At the r2SCAN level, LaPd2Au2Zn (space group Cmmm) shows a stiffness matrix element C11 of 186 GPa, a stiffness matrix element C12 of 83.6 GPa, a stiffness matrix element C13 of 92.7 GPa, a stiffness matrix element C22 of 198 GPa, a stiffness matrix element C23 of 85.3 GPa and a stiffness matrix element C33 of 212 GPa. According to r2SCAN+U, BaCoOsO6 (space group P312) has a spacing between the uppermost valence band and the next one of like spin of 0.63 eV. At the r2SCAN level, orthorhombic Y4SnAsS2 (space group Imma, orthorhombic) shows a bare conduction-electron plasma energy E_p of 3.52 eV, a lowest plasmon energy of 15.98 eV, an opaque-surface solar absorptance α_sol of 62 %, a visible transmittance T_vis at a film thickness of 10 nm of 46 %, a hyperbolic window width of 0.00 eV and an average interband dielectric loss factor ε″ over the 800–2500 nm band of 8.0. According to r2SCAN+U, alluaudite-like NaCo3(HPO4)2(PO4) has a shear elastic modulus of 49.1 GPa, an E-modulus of 129 GPa, a Poisson's coefficient ν of 0.31, a density of 3.77 g/cm^3, a bulk modulus B of 112 GPa and an elastic anisotropy (universal index) of 0.40. According to r2SCAN, Os4Al13 (space group C2/m) (remark: metallic, and in good metals electrons carry most of the heat) has a B/G of 1.80, a longitudinal sound velocity v_L of 6.26 km/s, a sound velocity v_T (shear mode) of 3.54 km/s, a mean sound speed of 3.93 km/s, a Debye temperature of 472 K and a κ_L,min of 1.2 W/m-K. At the HSE06 level, Sr3CrTi2O9 (space group C2/m) shows a calculated E_g of 1.8 eV. At the r2SCAN level, PrOsPO (space group P4/nmm) shows an avg. Bader vol. (Pr) of 18.0 Å^3, an avg. Bader vol. (Os) of 18.7 Å^3, an avg. Bader vol. (P) of 18.6 Å^3 and an avg. Bader vol. (O) of 13.4 Å^3. According to r2SCAN, monoclinic Nd2Te4O11 (space group C2/c, monoclinic) has a B/G of 1.51, a longitudinal sound velocity v_L of 4.09 km/s, a sound velocity v_T (shear mode) of 2.43 km/s, a mean sound speed of 2.69 km/s, a Debye temperature of 321 K and a κ_L,min of 0.80 W/m-K. According to r2SCAN+rVV10, orthorhombic CuN4S4Cl2 (space group Pnma, orthorhombic) has an a-axis hole mass m_h,a of 16 m0 and a hole effective mass along the b axis of 27 m0. At the r2SCAN+rVV10 level, tetragonal BaSnAs (space group P4/nmm, tetragonal) shows a ρλ along the worst axis of 59.9 ×10⁻¹⁶ Ω m². At the r2SCAN+U level, monoclinic NiP4O12 (space group C2/c, monoclinic) shows an average Bader charge of Ni of 1.64 e, an average Bader charge of P of 3.86 e and an average Bader charge of O of -1.42 e. At the r2SCAN level, cubic Ti6Fe7Al16 (space group Fm-3m, cubic) shows a ħω_p of 2.04 eV, a root-mean-square Fermi velocity of 2.22 ×10⁵ m/s, a bulk resistivity × electron mean free path of 28.5 ×10⁻¹⁶ Ω m² and a spin polarisation of the current of 17 %. According to r2SCAN, Cu2CrSiS4 (space group I-42m) has a bulk modulus B_0 of 83 GPa. At the r2SCAN+rVV10 shifted to the HSE06 gap level, monoclinic CsAgDyCl5 (space group C2/c, monoclinic) shows a refractive index n at 28° from [100] (λ = 589 nm) of 1.72, a refractive index at 44° from [001] at a wavelength of 589 nm of 1.76 and an index of refraction along b at a wavelength of 589 nm of 1.76. At the r2SCAN level, orthorhombic YBe2B4O8(BO3) (space group Pna21, orthorhombic) shows an average Bader charge of Y of 2.35 e, an average Bader charge of Be of 1.76 e, an average Bader charge of B of 2.43 e and an average Bader charge of O of -1.64 e. According to r2SCAN shifted to the HSE06 gap, monoclinic Ba2B6O9(OH)4 (space group P21, monoclinic) has a long-wavelength limit of the optical refractive index n_∞ of 1.64, an optical dielectric constant of 2.68, an index of refraction at 589 nm of 1.65, a long-wavelength birefringence of 0.034, a birefringence at 589 nm of 0.035 and an Abbe number of 83.